formula; system; functional; Sn-Si distance at the transition state (a bond that the reaction forms) [Å]; H-Si distance at the transition state (a bond that the reaction forms) [Å]; Sn-H distance at the transition state (a bond that the reaction breaks) [Å]; lower bound on the transition state's imaginary frequency [cm-1]
H-terminated Si(001)-(2×1) except at the reaction site; reaction SnH4(g) → SnH3* + H* (dissociative adsorption) at the two atoms of one dimer (bare Si and bare Si), 2.36 nm² cell; r2SCAN+rVV10; 3.40; 1.66; 1.87; 33